Relaxed structures from a DFT study of interstitial Li near the interface of SiO2 on Si3N4

They can include metastable forms and reference structures, such as a clean host or a free molecule. Learned potentials proposed many of the starting structures, and made any amorphous part.

A periodic cell (H11LiN81O75Si97, net moment 1 μB), relaxed in r2SCAN:
265
Lattice="11.3 0 0 0 11.3 0 0.0291 0.0511 25.4063" pbc="T T T"
O 6.319 10.112 0.124
Si 6.879 8.592 0.235
O 9.137 5.817 0.334
N 1.764 6.427 0.327
Si 3.23 9.697 0.305
O 10.524 10.564 0.314
N 10.727 7.851 0.421
Si 9.61 2.148 0.664
O 11.089 2.893 0.799
O 5.021 5.886 0.756
N 4.198 8.321 0.79
N 1.694 9.231 0.885
Si 1.181 1.94 1.016
Si 6.147 4.769 1.084
N 3.792 11.109 1.079
N 8.338 3.056 1.288
Si 3.5 3.808 1.321
Si 5.526 10.878 1.276
Si 10.014 6.649 1.452
N 6.284 1.009 1.606
O 2.561 2.516 1.608
N 5.109 3.483 1.712
N 9.261 0.806 1.812
N 6.641 7.918 1.807
Si 10.635 11.082 1.891
N 11.208 5.47 1.961
Si 1.55 6.118 1.975
Si 7.782 1.56 2.09
N 0.671 0.863 2.192
N 2.731 4.948 2.319
N 7.151 5.261 2.408
Si 5.042 8.364 2.362
Si 1.332 9.143 2.595
Si 5.525 2.121 2.724
Si 8.061 3.863 2.804
N 11.006 9.727 2.849
N 5.226 10.002 2.779
N 9.161 7.117 2.904
Si 3.779 10.964 2.885
Si 7.401 6.907 2.97
H 10.282 9.039 3.021
N 1.505 7.49 3.085
N 7.088 2.522 3.403
Si 10.998 4.598 3.47
H 3.675 6.787 3.455
N 2.399 10.146 3.512
N 4.332 1.193 3.601
N 0.901 3.409 3.703
N 9.505 3.834 3.742
N 4.415 7.439 3.667
Si 0.718 1.684 3.822
Si 2.427 4.227 3.855
H 9.75 1.908 4.123
N 10.466 1.26 4.415
N 11.182 5.977 4.613
Si 9.682 6.717 4.558
N 6.831 7.39 4.571
N 3.548 3.465 4.84
N 2.459 5.582 4.819
Si 1.406 6.847 4.764
N 1.97 1.119 4.863
Si 3.547 1.823 5.059
N 8.444 5.564 5.091
Si 1.895 10.698 5.103
H 7.431 2.438 5.227
Si 5.241 7.182 5.162
Si 9.026 4.028 5.473
N 0.323 10.414 5.665
Si 10.277 0.315 5.778
N 9.284 7.782 5.85
Si 7.791 6.854 5.923
N 8.09 2.697 5.966
N 4.909 5.655 5.988
Si 3.405 4.798 6.073
N 1.845 7.706 6.206
N 3.071 10.141 6.242
N 8.917 10.687 6.27
H 10.852 5.014 6.414
H 5.541 10.664 6.424
N 5.059 8.267 6.544
N 4.163 1.531 6.642
N 10.148 4.337 6.679
Si 3.352 8.517 6.798
Si 9.297 9.095 6.903
Si 4.278 11.145 6.975
N 10.738 0.872 7.298
N 2.212 5.188 7.401
Si 5.801 5.269 7.418
N 7.017 6.57 7.398
Si 0.362 10.659 7.376
Si 7.465 2.493 7.565
N 6.117 3.571 7.653
N 7.698 9.17 7.745
Si 1.806 6.8 7.75
Si 7.976 10.909 7.754
N 6.801 0.877 7.898
Si 6.327 8.144 7.852
Si 4.558 2.733 7.954
N 10.76 9.311 7.954
N 1.626 0.231 8.152
N 0.534 3.18 8.3
Si 10.22 3.82 8.274
N 3.151 7.701 8.328
Si 0.52 1.516 8.416
N 8.924 2.718 8.521
Si 1.9 4.096 8.662
N 4.209 10.878 8.699
N 4.915 5.561 8.846
N 3.17 3.082 8.912
N 0.563 6.984 8.962
Si 5.644 0.459 9.215
N 8.87 11.181 9.201
Si 0.231 8.636 9.314
Si 4.29 7.026 9.439
Si 2.597 10.992 9.443
N 5.603 8.173 9.46
Si 9.401 1.477 9.607
N 10.178 4.901 9.606
H 5.291 5.001 9.604
N 5.082 1.951 9.653
N 1.688 9.572 9.881
N 11.084 1.271 9.982
N 1.657 4.851 10.206
H 9.328 4.873 10.15
Si 0.211 5.774 10.222
N 6.431 10.71 10.296
Si 3.569 2.315 10.406
N 2.419 0.994 10.695
Si 8.024 11.209 10.68
Si 5.837 9.192 10.826
N 10.888 8.725 10.903
N 8.427 1.606 10.997
N 3.841 6.513 11.035
H 8.774 7.096 11.054
Si 0.658 0.877 11.379
Si 2.898 5.038 11.364
Si 1.164 9.239 11.478
N 3.655 3.498 11.721
Si 9.955 7.584 11.778
N 11.136 6.287 11.86
O 7.011 8.781 11.919
N 4.442 9.212 11.914
N 8.684 10.777 12.237
Si 3.748 7.666 12.312
N 0.933 10.696 12.301
N 2.019 8.037 12.419
Si 9.072 1.186 12.502
N 10.773 1.613 12.609
O 2.215 5.44 12.801
O 5.612 4.769 12.926
Si 1.13 6.636 12.945
Si 7.412 9.966 13
N 6.068 11.095 13.051
Si 4.527 3.568 13.245
N 9.609 8.21 13.335
Si 4.587 10.278 13.319
H 10.154 9.049 13.512
O 5.412 2.281 13.613
O 3.245 11.165 13.555
O 8.042 1.648 13.702
N 4.653 7.082 13.752
Si 1.684 10.771 13.821
Si 6.009 5.994 13.904
O 7.459 6.784 13.898
Si 6.5 1.173 13.974
Si 0.108 1.909 14.139
O 1.208 3.086 14.177
O 0.813 6.896 14.531
Si 8.409 7.98 14.525
O 3.609 3.78 14.623
O 0.89 0.582 14.657
O 1.509 9.449 14.706
N 7.555 9.472 14.654
N 4.829 9.575 14.91
O 10.269 2.24 15.222
Si 4.507 7.942 15.244
O 6.196 5.191 15.319
Si 2.255 3.308 15.404
O 6.377 0.559 15.494
Si 1.52 8.032 15.462
Si 6.273 10.215 15.632
O 3.04 7.637 15.839
O 9.109 7.796 15.973
O 2.441 1.891 16.24
O 5.621 7.427 16.341
O 1.513 4.365 16.451
Si 6.325 5.998 16.707
Si 10.249 2.013 16.811
O 10.49 5.8 16.828
O 0.809 8.242 16.894
O 8.764 1.54 17.174
Si 9.295 6.809 17.231
O 0.094 0.984 17.277
O 7.817 6.124 17.344
O 6.171 9.971 17.25
Si 1.701 0.911 17.354
Si 0.203 4.676 17.394
O 1.977 10.586 17.476
O 10.571 3.379 17.587
O 5.471 5.149 17.749
Si 1.219 9.269 18.089
O 4.697 2.789 18.346
Si 7.98 1.793 18.55
O 7.287 3.26 18.581
Si 5.846 10.77 18.623
O 6.843 0.707 18.741
O 2.273 1.58 18.726
Si 5.808 3.914 18.713
O 9.673 7.521 18.66
O 11.099 9.731 18.734
O 4.387 0.158 18.766
O 0.607 5.126 18.888
Si 3.84 1.646 19.11
O 2.086 8.413 19.198
Si 9.989 8.861 19.532
O 9.051 1.519 19.729
O 8.576 9.603 19.772
O 6.042 9.834 19.944
O 5.724 4.598 20.174
O 3.842 6.573 20.191
Si 0.748 4.978 20.481
Si 2.508 7.477 20.468
O 3.943 2.127 20.654
O 1.831 3.8 20.729
O 1.329 6.434 20.944
Si 7.383 9.839 20.857
O 10.617 8.75 21.043
Si 4.839 5.616 21.06
Si 8.963 0.99 21.251
O 10.667 4.54 21.289
Si 3.149 3.253 21.486
O 7.667 11.32 21.515
O 10.242 0.074 21.622
O 2.888 8.451 21.719
O 3.972 4.569 21.961
O 5.811 6.522 21.957
O 7.309 8.688 22.003
O 8.95 2.414 22.059
Si 10.842 9.959 22.129
Si 10.075 3.522 22.437
O 1.12 10.262 22.374
O 2.708 2.474 22.813
Si 6.835 7.379 22.856
O 11.31 2.619 22.95
Si 2.189 9.197 22.96
O 8.114 6.434 23.254
O 10.127 9.447 23.484
Si 1.422 2.831 23.669
O 9.469 4.327 23.747
O 1.274 8.13 23.786
O 1.359 4.523 23.913
O 3.668 6.513 23.99
O 3.224 9.807 24.058
Si 8.356 5.337 24.428
N 6.132 7.75 24.372
Si 2.559 5.463 24.594
H 9.487 1.737 24.692
O 1.513 1.741 24.861
O 6.966 4.736 25.017
Si 4.72 7.135 25.109
Si 9.967 9.253 25.075
O 3.4 4.208 25.164
Li 11.019 4.716 25.341
O 8.456 8.832 25.339
Si 1.085 7.977 25.38

A periodic cell (H11LiN81O75Si97, charge +1), relaxed in r2SCAN:
265
Lattice="11.3 0 0 0 11.3 0 0.0291 0.0511 25.4063" pbc="T T T"
O 6.31 10.143 0.135
Si 6.868 8.621 0.239
O 9.123 5.833 0.335
N 1.765 6.451 0.327
Si 3.217 9.731 0.298
O 10.503 10.59 0.316
N 10.721 7.873 0.424
Si 9.591 2.174 0.661
O 11.07 2.915 0.808
O 5.003 5.92 0.77
N 4.185 8.358 0.801
N 1.678 9.266 0.872
Si 1.161 1.961 1.018
Si 6.129 4.799 1.08
N 3.776 11.146 1.081
N 8.316 3.079 1.284
Si 3.488 3.818 1.303
Si 5.509 10.91 1.279
Si 10.003 6.667 1.442
N 6.262 1.039 1.62
O 2.546 2.532 1.611
N 5.093 3.513 1.721
N 9.244 0.836 1.821
N 6.624 7.958 1.822
Si 10.612 11.107 1.888
N 11.201 5.49 1.957
Si 1.542 6.138 1.966
Si 7.766 1.587 2.091
N 0.652 0.887 2.202
N 2.716 4.949 2.313
N 7.134 5.285 2.407
Si 5.026 8.409 2.371
Si 1.31 9.188 2.572
Si 5.514 2.156 2.729
Si 8.046 3.889 2.796
N 5.205 10.049 2.793
N 9.145 7.125 2.903
N 10.985 9.757 2.85
Si 3.757 11.016 2.884
Si 7.384 6.928 2.961
H 10.268 9.054 2.994
N 1.474 7.534 3.063
N 7.074 2.554 3.409
Si 10.98 4.612 3.451
H 3.634 6.863 3.47
N 2.381 10.182 3.503
N 4.298 1.266 3.625
N 0.88 3.419 3.707
N 9.496 3.84 3.729
N 4.404 7.478 3.683
Si 0.7 1.69 3.831
Si 2.389 4.234 3.841
H 9.717 1.867 4.108
N 10.456 1.264 4.436
Si 9.657 6.716 4.548
N 11.164 5.992 4.608
N 6.823 7.375 4.582
N 2.419 5.661 4.717
Si 1.349 6.914 4.726
N 1.953 1.135 4.893
N 3.433 3.517 4.984
Si 3.519 1.854 5.111
N 8.438 5.549 5.101
Si 1.888 10.706 5.1
H 7.406 2.457 5.216
Si 5.238 7.204 5.165
Si 9.029 4.015 5.461
N 0.322 10.395 5.664
Si 10.276 0.296 5.781
Si 7.784 6.836 5.929
N 9.27 7.767 5.854
N 8.066 2.703 5.962
Si 3.305 4.981 5.961
N 4.866 5.656 6.016
N 1.848 7.691 6.207
N 3.074 10.133 6.228
N 8.914 10.669 6.272
H 10.863 4.989 6.382
H 5.552 10.67 6.4
N 5.063 8.269 6.556
N 4.172 1.525 6.68
N 10.174 4.297 6.654
Si 3.353 8.515 6.801
Si 9.294 9.076 6.906
Si 4.285 11.121 6.966
N 10.74 0.846 7.304
N 2.27 5.159 7.364
Si 5.789 5.259 7.438
N 7.002 6.542 7.4
Si 0.359 10.63 7.377
Si 7.468 2.477 7.557
N 6.061 3.532 7.645
Si 1.819 6.784 7.745
N 7.696 9.149 7.75
Si 7.98 10.888 7.755
N 6.795 0.86 7.915
Si 6.328 8.126 7.866
N 10.761 9.278 7.951
N 1.633 0.197 8.145
Si 4.673 2.541 8.092
N 0.585 3.149 8.267
Si 10.252 3.786 8.251
N 3.161 7.679 8.322
Si 0.531 1.484 8.413
N 8.928 2.703 8.506
Si 1.955 4.055 8.634
N 4.218 10.831 8.691
N 3.264 3.08 8.882
N 4.896 5.534 8.851
N 0.574 6.942 8.942
Si 5.663 0.36 9.241
N 8.879 11.161 9.192
Si 0.235 8.599 9.309
Si 4.291 7.008 9.45
Si 2.595 10.956 9.439
N 5.612 8.138 9.47
Si 9.402 1.46 9.602
N 10.215 4.848 9.593
H 5.262 4.972 9.612
N 5.097 1.851 9.71
N 1.693 9.537 9.873
N 11.088 1.264 9.974
H 9.364 4.823 10.136
N 1.704 4.824 10.165
Si 0.239 5.731 10.212
N 6.469 10.638 10.298
Si 3.567 2.289 10.425
N 2.414 0.984 10.671
Si 8.053 11.17 10.685
N 10.895 8.682 10.895
Si 5.86 9.134 10.854
N 8.432 1.574 10.992
N 3.854 6.492 11.04
H 8.786 7.046 11.048
Si 0.647 0.858 11.383
Si 2.92 5.016 11.359
Si 1.167 9.208 11.475
N 3.672 3.474 11.714
N 11.157 6.246 11.844
Si 9.963 7.538 11.776
O 7.035 8.737 11.939
N 4.457 9.181 11.915
N 8.703 10.749 12.24
Si 3.756 7.641 12.325
N 0.943 10.674 12.285
N 2.026 8.007 12.408
Si 9.078 1.165 12.504
N 10.779 1.595 12.604
O 2.222 5.406 12.786
O 5.611 4.747 12.932
Si 1.141 6.606 12.943
Si 7.43 9.938 13.011
N 6.084 11.068 13.039
Si 4.535 3.542 13.257
N 9.616 8.163 13.332
Si 4.602 10.255 13.322
H 10.185 8.982 13.526
O 3.255 11.14 13.533
O 5.415 2.249 13.601
O 8.047 1.629 13.695
N 4.652 7.058 13.759
Si 1.694 10.749 13.812
Si 6.009 5.968 13.919
O 7.459 6.755 13.907
Si 6.508 1.147 13.971
Si 0.115 1.892 14.14
O 1.211 3.071 14.175
O 0.828 6.871 14.525
Si 8.415 7.948 14.532
O 0.899 0.561 14.641
O 3.61 3.754 14.62
O 1.517 9.422 14.686
N 7.566 9.446 14.66
N 4.84 9.555 14.907
O 10.268 2.214 15.215
O 6.187 5.167 15.332
Si 4.511 7.925 15.251
Si 2.254 3.29 15.41
O 6.386 0.534 15.486
Si 1.525 8.013 15.463
Si 6.282 10.192 15.642
O 3.045 7.624 15.844
O 9.121 7.778 15.975
O 2.435 1.873 16.239
O 5.633 7.414 16.337
O 1.521 4.356 16.449
Si 6.329 5.983 16.717
Si 10.246 2.001 16.809
O 10.499 5.79 16.833
O 0.805 8.235 16.886
O 8.756 1.545 17.169
Si 9.302 6.794 17.24
O 0.088 0.966 17.27
O 7.823 6.107 17.343
O 6.164 9.96 17.256
Si 1.695 0.898 17.361
Si 0.211 4.665 17.397
O 1.975 10.575 17.474
O 10.582 3.366 17.578
O 5.467 5.153 17.766
Si 1.212 9.26 18.087
O 4.684 2.795 18.358
Si 7.972 1.795 18.547
O 7.277 3.26 18.585
Si 5.838 10.77 18.625
O 6.84 0.703 18.732
O 2.262 1.575 18.73
Si 5.798 3.914 18.728
O 9.671 7.512 18.667
O 11.092 9.721 18.728
O 4.381 0.161 18.765
O 0.614 5.115 18.89
Si 3.83 1.646 19.117
O 2.079 8.404 19.193
Si 9.983 8.857 19.534
O 9.045 1.526 19.726
O 8.569 9.598 19.774
O 6.033 9.837 19.947
O 5.718 4.598 20.19
O 3.837 6.573 20.198
Si 0.742 4.979 20.485
Si 2.502 7.477 20.468
O 3.929 2.125 20.663
O 1.818 3.798 20.747
O 1.323 6.436 20.947
Si 7.375 9.846 20.856
O 10.612 8.758 21.046
Si 4.831 5.619 21.07
Si 8.953 1 21.248
O 10.656 4.55 21.29
Si 3.142 3.255 21.495
O 7.66 11.327 21.511
O 10.235 0.087 21.623
O 2.88 8.46 21.715
O 3.961 4.574 21.973
O 5.797 6.528 21.975
O 7.296 8.703 22.011
O 8.937 2.423 22.058
Si 10.834 9.972 22.125
Si 10.058 3.533 22.433
O 1.112 10.278 22.375
O 2.7 2.481 22.827
Si 6.819 7.397 22.86
O 11.292 2.636 22.962
Si 2.184 9.212 22.951
O 8.102 6.456 23.262
O 10.12 9.463 23.486
Si 1.409 2.844 23.668
O 9.453 4.339 23.749
O 1.27 8.145 23.782
O 1.348 4.538 23.923
O 3.662 6.541 23.994
O 3.219 9.825 24.054
Si 8.341 5.353 24.424
N 6.122 7.775 24.382
Si 2.554 5.484 24.584
H 9.469 1.754 24.693
O 1.494 1.758 24.869
O 6.946 4.76 25.019
Si 4.707 7.167 25.116
Si 9.956 9.274 25.073
O 3.401 4.229 25.153
Li 11.006 4.73 25.298
Si 1.077 7.999 25.373
O 8.448 8.853 25.359

A periodic cell (H11LiN81O75Si97, charge +1), relaxed in r2SCAN:
265
Lattice="11.3 0 0 0 11.3 0 0.0291 0.0511 25.4063" pbc="T T T"
O 6.28 10.139 0.13
Si 6.858 8.626 0.25
N 1.781 6.465 0.325
Si 3.207 9.716 0.32
O 10.5 10.597 0.304
O 8.988 5.905 0.367
N 10.7 7.85 0.396
Si 9.618 2.26 0.684
O 4.983 5.91 0.778
N 4.175 8.353 0.819
N 1.653 9.258 0.848
O 11.073 2.953 0.928
Si 1.14 2.018 1.055
Si 6.12 4.793 1.082
N 3.761 11.14 1.08
N 8.289 3.106 1.282
Si 3.472 3.821 1.319
Si 5.496 10.915 1.28
Si 9.998 6.612 1.42
N 6.254 1.043 1.607
O 2.552 2.527 1.656
N 5.082 3.51 1.716
N 9.247 0.869 1.805
N 6.621 7.964 1.829
Si 10.608 11.133 1.88
N 11.197 5.503 1.991
Si 1.519 6.127 1.958
Si 7.761 1.6 2.067
N 0.666 0.88 2.207
N 2.707 4.956 2.323
N 7.104 5.284 2.424
Si 5.024 8.414 2.385
Si 1.289 9.185 2.566
Si 5.508 2.155 2.726
Si 8.03 3.894 2.805
N 10.965 9.762 2.828
N 5.195 10.057 2.795
N 9.145 7.112 2.898
Si 3.744 11.019 2.885
Si 7.387 6.925 2.96
H 10.247 9.057 2.961
N 1.469 7.537 3.062
N 7.067 2.547 3.407
Si 10.974 4.61 3.452
H 3.617 6.883 3.477
N 2.369 10.176 3.497
N 4.295 1.264 3.628
N 0.874 3.419 3.73
N 9.486 3.839 3.733
N 4.399 7.483 3.692
Si 0.699 1.688 3.832
Si 2.38 4.237 3.847
H 9.715 1.862 4.1
N 10.453 1.262 4.436
Si 9.655 6.716 4.542
N 11.159 5.991 4.632
N 6.82 7.378 4.584
N 2.417 5.665 4.725
Si 1.34 6.914 4.725
N 1.951 1.13 4.898
N 3.429 3.518 4.988
Si 3.516 1.855 5.111
N 8.432 5.548 5.107
Si 1.885 10.702 5.096
H 7.407 2.448 5.215
Si 5.238 7.202 5.168
Si 9.024 4.013 5.461
N 0.319 10.392 5.665
Si 10.273 0.296 5.779
Si 7.782 6.837 5.929
N 9.265 7.769 5.854
N 8.063 2.698 5.963
Si 3.303 4.981 5.963
N 4.864 5.656 6.023
N 1.846 7.692 6.211
N 3.072 10.132 6.227
N 8.912 10.668 6.276
H 10.85 4.993 6.379
H 5.552 10.67 6.403
N 5.061 8.268 6.561
N 4.17 1.525 6.684
N 10.168 4.296 6.657
Si 3.35 8.514 6.801
Si 9.291 9.073 6.905
Si 4.283 11.12 6.964
N 10.738 0.844 7.304
N 2.272 5.159 7.372
Si 5.788 5.26 7.44
N 7.001 6.543 7.404
Si 0.357 10.628 7.375
Si 7.467 2.477 7.557
N 6.06 3.532 7.651
Si 1.819 6.784 7.746
N 7.695 9.15 7.757
Si 7.98 10.887 7.757
N 6.794 0.858 7.92
Si 6.327 8.126 7.866
N 10.759 9.278 7.956
N 1.631 0.195 8.149
Si 4.672 2.54 8.092
N 0.584 3.148 8.272
Si 10.25 3.786 8.251
N 3.159 7.68 8.328
Si 0.529 1.483 8.411
N 8.925 2.704 8.511
Si 1.954 4.053 8.637
N 4.218 10.83 8.693
N 3.264 3.078 8.887
N 4.896 5.534 8.856
N 0.576 6.941 8.95
Si 5.662 0.359 9.242
N 8.878 11.163 9.196
Si 0.235 8.598 9.311
Si 2.596 10.955 9.439
Si 4.29 7.008 9.451
N 5.612 8.138 9.475
Si 9.402 1.461 9.604
N 10.216 4.845 9.599
H 5.267 4.974 9.617
N 5.098 1.849 9.714
N 1.693 9.537 9.88
N 11.087 1.263 9.977
H 9.361 4.83 10.134
N 1.704 4.82 10.173
Si 0.24 5.728 10.214
N 6.467 10.64 10.308
Si 3.569 2.288 10.425
N 2.416 0.982 10.676
Si 8.053 11.171 10.687
N 10.896 8.681 10.902
Si 5.862 9.132 10.855
N 8.434 1.574 10.999
N 3.854 6.493 11.046
H 8.786 7.043 11.062
Si 0.652 0.858 11.379
Si 2.921 5.015 11.362
Si 1.168 9.208 11.478
N 3.677 3.474 11.719
Si 9.968 7.535 11.781
N 11.16 6.244 11.85
O 7.035 8.734 11.946
N 4.46 9.178 11.924
N 8.707 10.746 12.243
Si 3.756 7.64 12.329
N 0.942 10.674 12.29
N 2.027 8.01 12.422
Si 9.084 1.162 12.507
N 10.784 1.597 12.608
O 2.227 5.406 12.793
O 5.623 4.748 12.938
Si 1.144 6.604 12.947
Si 7.435 9.936 13.012
N 6.088 11.065 13.051
Si 4.546 3.542 13.255
N 9.626 8.16 13.341
Si 4.605 10.252 13.326
H 10.183 8.991 13.522
O 3.256 11.134 13.544
O 5.427 2.25 13.605
O 8.059 1.622 13.707
N 4.653 7.054 13.77
Si 1.692 10.749 13.814
Si 6.014 5.969 13.926
O 7.465 6.756 13.922
Si 6.517 1.145 13.976
Si 0.128 1.898 14.136
O 1.234 3.069 14.168
O 0.83 6.867 14.533
Si 8.424 7.949 14.538
O 0.905 0.566 14.647
O 3.628 3.753 14.627
O 1.504 9.428 14.699
N 7.576 9.446 14.664
N 4.844 9.552 14.914
O 10.3 2.245 15.225
O 6.195 5.168 15.341
Si 4.511 7.924 15.258
Si 2.27 3.288 15.406
O 6.391 0.533 15.495
Si 1.521 8.016 15.463
Si 6.289 10.19 15.637
O 3.041 7.635 15.856
O 9.127 7.776 15.99
O 2.44 1.874 16.249
O 1.532 4.357 16.446
O 5.625 7.41 16.353
Si 6.327 5.982 16.725
Si 10.268 2.005 16.813
O 10.498 5.777 16.849
O 0.798 8.236 16.894
O 8.77 1.559 17.149
Si 9.302 6.785 17.246
O 0.095 0.951 17.276
O 6.179 9.949 17.253
Si 1.704 0.894 17.366
Si 0.23 4.661 17.397
O 7.821 6.111 17.362
O 1.983 10.567 17.49
O 10.62 3.354 17.611
O 5.468 5.146 17.773
Si 1.232 9.247 18.092
O 4.695 2.788 18.374
Si 7.983 1.793 18.527
O 7.289 3.256 18.58
Si 5.854 10.765 18.615
O 6.854 0.699 18.715
O 2.274 1.563 18.737
Si 5.81 3.909 18.734
O 9.686 7.494 18.688
O 4.395 0.15 18.765
O 11.134 9.696 18.801
O 0.645 5.134 18.89
Si 3.843 1.633 19.126
O 2.106 8.368 19.183
Si 10.001 8.83 19.558
O 9.065 1.504 19.694
O 8.61 9.583 19.832
O 6.061 9.832 19.937
O 5.75 4.596 20.195
O 3.811 6.509 20.231
Si 0.77 4.949 20.475
Si 2.524 7.464 20.465
O 3.945 2.095 20.675
O 1.875 3.814 20.724
Si 7.38 9.853 20.874
O 1.273 6.462 20.978
Si 4.855 5.585 21.1
O 10.634 8.692 21.109
Si 8.961 1.012 21.224
O 10.681 4.625 21.322
O 7.669 0.043 21.503
Si 3.165 3.221 21.52
O 10.238 0.075 21.596
O 2.868 8.451 21.71
O 8.962 2.435 22.009
O 4.013 4.522 21.997
O 5.803 6.54 21.971
O 7.287 8.719 22.03
Si 10.838 10.001 22.152
Li 11.189 7.125 22.257
O 1.12 10.271 22.378
Si 10.046 3.56 22.456
O 2.661 2.444 22.815
O 11.295 2.683 22.949
Si 6.811 7.408 22.884
Si 2.186 9.199 22.958
O 8.117 6.5 23.272
O 10.136 9.428 23.487
Si 1.404 2.934 23.672
O 9.353 4.359 23.684
O 1.443 4.63 23.713
O 1.216 8.095 23.725
O 3.666 6.548 23.993
O 3.205 9.779 24.065
Si 8.319 5.364 24.444
N 6.108 7.775 24.396
Si 2.542 5.494 24.573
H 9.528 1.838 24.712
O 1.472 1.876 24.893
O 6.906 4.767 24.999
Si 4.695 7.162 25.135
Si 9.945 9.275 25.099
O 3.336 4.217 25.168
O 8.426 8.896 25.333
Si 1.058 7.977 25.368
